| Compound | Space group | Theory | Result |
|---|---|---|---|
| KAuTe2 | No. 127 | HSE | computed minimum vertical gap between the valence and conduction bands 1.57 eV |
| Lu3GaO6 | R3 | HSE | computed minimum vertical gap between the valence and conduction bands 5.70 eV; crystallographic density Dx 9.13 g/cc |